DFT results

At the HSE06 (relaxed in HSE06) level, nitrogen incorporated in place of oxygen in a low-density amorphous InGaZnO4 network (mass density 5.24 g/cm³) (at an O site originally bonded to Ga at 1.83 Å, Zn at 1.98 Å, In at 2.05 Å) (remark: a learned potential made the glass; not checked against measurements, and a related check on crystals missed; one site in one model) shows an effective two-electron correlation energy (U_eff) of 0.96 eV.